Computed values

Within r2SCAN meta-GGA, wurtzite-derived Mg2PN3 is found to have a static dielectric constant of 9.

vacancy-ordered double perovskite rubidium hexachlorotitanate was studied in r2SCAN+rVV10, where its bulk modulus equals 19 GPa.

Zn2VN3 in Cmc21 was studied in r2SCAN meta-GGA, where its density equals 5.40 g/cm³, its energy above competing phases equals -125 meV/atom and its cohesive energy equals 4.26 eV/atom.

Within a fit to the RPA's screening (on r2SCAN's bands), magnesium indium sulfide in I-42m is found to have an inverse range of the screening of 1.20 Å⁻¹.

Within r2SCAN meta-GGA, SnZn2S4 in I-42m is found to have a computed least direct gap of 2.18 eV.

BiSr2I in R-3m was studied in HSE06 hybrid DFT, where its computed least direct gap equals 1.58 eV.

In2AgS3I in Cm was studied in DD-r2SCANH with spin-orbit coupling, where its excess of the least direct gap over the band gap by DD-r2SCANH equals 0.00 eV.

Within r2SCAN meta-GGA, parkerite-type Bi2Rh3Se2 is found to have a net magnetic moment of 0.0 μB per atom.

Within r2SCAN+rVV10, Ga2CuTe3I in Cm is found to have a density of 5.59 g/cm³, an energy above competing phases of 23 meV/atom and a cohesive energy of 3.11 eV/atom.

In2AgTe3I in Cm was studied in r2SCAN+rVV10, where its volume equals 36 Å³ per atom.

Rh5LaSi2 in Immm was studied in r2SCAN meta-GGA, where its formation energy equals -0.8 eV per atom.

potassium hexabromohafnate in Fm-3m was studied in r2SCAN+rVV10, where its formation energy equals -1.8 eV per atom.

Ag2SrGe2 in I4/mmm was studied in r2SCAN meta-GGA, where its net magnetic moment equals 0.0 μB per atom.

Within HSE06 hybrid DFT, AgGa2S3I in Cm is found to have a computed band gap of 2.1 eV.

AlRh5Ti2 in Pbam was studied in r2SCAN meta-GGA, where its net magnetic moment equals 0.0 μB per atom.

Within DD-r2SCANH with spin-orbit coupling, InYSe2 in R-3m is found to have an excess of the least direct gap over the band gap by DD-r2SCANH of 0.98 eV.